{"compound": "Ru4Al3In9", "space_group": "P1", "method": "DFT-HSE06", "calculated minimum vertical band gap [eV]": 0.941}
{"compound": "TiV3O6 (titanium vanadium oxide)", "space_group": "R3", "method": "DFT-PBEsol", "remark": "doubtful", "bulk elastic modulus [GPa]": 244}
{"compound": "Ge6SiC", "space_group": "R3m", "system": "-1% uniaxial strain along [0001]", "method": "r2SCAN+rVV10", "atomic volume [Å³/atom]": 19.4}
{"compound": "CdSb2PbO6", "space_group": "R3", "method": "ωB97X", "calculated E_gap [eV]": 6.94}
{"compound": "VRuCoSi3", "space_group": "R3m", "system": "at 3 GPa", "method": "SevenNet-l3i5 (machine-learned potential)", "lowest optical phonon frequency at Γ (imaginary shown as negative) [cm^-1]": 76.36}
{"compound": "Cd8S2Te3Se3", "space_group": "P1", "method": "HISS", "electron effective mass m* [m_e]": 0.14}
{"compound": "intermetallic Li2CdIn", "space_group": "F-43m", "system": "on the lattice of Li2IrIn", "method": "DFT-r2SCAN", "electronic DOS in a window of about ±0.2 eV centered on the Fermi energy [states/eV per atom]": 0.206, "average electron speed at the Fermi level [10⁵ m/s]": 12.51, "unscreened plasma energy averaged over polarisation directions [eV]": 7.517, "direction-averaged ρλ [10⁻¹⁶ Ω m²]": 11.16}
{"compound": "TiGeO4", "space_group": "I-4m2", "method": "DFT-PBEsol", "remark": "without LO-TO splitting", "highest phonon wavenumber at q = 0 (without LO–TO splitting) [cm^-1]": 743}
{"compound": "In5Al2P4As3", "space_group": "R3m", "system": "+1.6% biaxial strain in the (0001) plane", "method": "DFT-HSE06", "calculated E_gap [eV]": 1.22}
{"compound": "PtGaGe (platinum gallium germanide)", "space_group": "F-43m", "method": "DFT-PBEsol", "E_form [eV/atom]": -0.50}
{"compound": "Cd3Zn2Se2Te3", "space_group": "R3m", "method": "DFT-HSE06", "calculated minimum vertical band gap [eV]": 1.207}
{"compound": "TlInSeCl6", "space_group": "I-4", "method": "DFT (LDA)", "calculated minimum vertical band gap [eV]": 1.889}
{"compound": "Rb3CdH5 (rubidium cadmium hydride)", "space_group": "I4/mcm", "method": "DFT-PBEsol", "remark": "without LO-TO splitting", "highest phonon wavenumber at q = 0 (without LO–TO splitting) [cm^-1]": 1435}
{"compound": "CsAlSeS", "space_group": "Ama2", "system": "+1% uniaxial strain along [001]", "method": "DFT-PBEsol", "strain energy [meV/atom]": 0.119, "uniaxial normal stress (compression negative) [GPa]": 0.109}
{"compound": "Na2LiSb (sodium lithium antimonide)", "space_group": "P6_3/mmc", "method": "DFT-r2SCAN", "E_form [eV/atom]": -0.64}
{"compound": "Ta3NbAs4O4", "space_group": "P1", "method": "MACE-MPA-0 (machine-learned potential)", "bulk elastic modulus [GPa]": 121}
{"compound": "Ba2Al4Si3Ge", "space_group": "P-4m2", "method": "PET-MAD-S 1.6 (machine-learned potential)", "atomic volume [Å³/atom]": 21.9}
{"compound": "ordered InP0.75Sb0.25", "space_group": "Amm2", "method": "LC-ωPBE", "atomic volume [Å³/atom]": 26.4}
{"compound": "NiGa2Se4", "space_group": "P-42m", "method": "DFT-HSE06", "E_form [eV/atom]": -0.65}
{"compound": "Ba4Zr3PbO12 (barium zirconium lead oxide)", "space_group": "Im-3m", "system": "-0.8% uniaxial strain along [111]", "method": "DFT-r2SCAN", "calculated E_gap [eV]": 2.84}
{"compound": "KLi5F6 (potassium lithium fluoride)", "space_group": "C2/m", "method": "DFT-HSE06", "calculated E_gap [eV]": 9.66}
{"compound": "Y10PN", "space_group": "P2/m", "system": "+1% biaxial strain in the (001) plane", "method": "DFT-r2SCAN", "remark": "without LO-TO splitting", "highest phonon wavenumber at q = 0 (without LO–TO splitting) [cm^-1]": 379}
{"compound": "SrZn2Cl5F", "space_group": "Cm", "method": "DFT-r2SCAN", "atomic volume [Å³/atom]": 27.8}
{"compound": "LaPrSc2Pt4Zn2", "space_group": "C222", "method": "PBEsol+SOC", "magnetic moment [μB per atom]": 0.24}